DFT results

Calculations on GeSi8C9 (space group P3m1) (compare: mixture) with PBEsol yield a GGA-PBEsol atomic volume of 10.50 Å3/atom and an E_form at the PBEsol level of -0.184 eV per atom.

With r2SCAN, we obtain for an O19 Ti10(209̄) slab (space group C2/m) a work function φ of 4.22 eV.

With r2SCAN, we obtain for a Be11 Cu1 Se12(201) slab (space group Fdd2) (remark: perhaps lowered by a distortion) an E_surf of 0.17 J m⁻².

With r2SCAN, we obtain for Ce1 O48 Sn16 Tc1 Zr6 (space group P3̄1m) a ΔE_f of -2.29 eV per atom.

With r2SCAN, we obtain for Hf1 Mn2 O6 (space group P3̄1m) a net magnetization of 0.00 μB per atom.

With r2SCAN+D4, we obtain for Ag15 Br17 Li3 Sb1 (space group P31m) (remark: the magnetic order is undecided) a highest magnetic moment on any atom of 0.37 μB, a saturation magnetization of 0.02 T and a Fermi-level spin polarization magnitude of 90 %.

With r2SCAN, we obtain for a Co1 Fe1 Ga1 Ni1(331) slab (space group F4̄3m) an E_surf of 2.17 J m⁻².

Calculations on N2 Na1 O2 Ti3 (space group R3̄m) with r2SCAN yield a net magnetization of 0.00 μB per atom.

With r2SCAN, we obtain for a Cu3 S3 Se1 Ta1(101̄1) slab (space group R3m) an E_surf of 0.49 J m⁻².

Calculations on Dy1 Li1 O2 (space group R3̄m) with r2SCAN+rVV10 yield a ρ_calc of 6.94 g/cm³ and an energy above the convex hull of competing phases of 100 meV/atom.

With PBEsol, we obtain for Al1 H1 O2 (space group C2/m) a net magnetization of 0.00 μB per atom.

With r2SCAN, we obtain for a Nb3 Os1 W1(112̄3) slab (space group R3̄m) an E_surf of 3.10 J m⁻².